Simulation summary

1. reactant complex of the gas-phase oxidative addition Ir(C2H4)(acac) + CH3CH2I → Ir(C2H4)(C2H5)(acac)I, singlet; acac: acetylacetonate: ωB97X-D3(BJ) scissile C–I bond distance 2.13 Å, Mayer bond order of the C–I bond broken in the reaction 1.00, Ir–C distance (bond formed in the reaction) 3.58 Å, Mayer bond order of the new Ir–C bond made by the reaction 0.00, Ir–I distance (bond formed in the reaction) 2.54 Å, Mayer bond order of the new Ir–I bond made by the reaction 0.69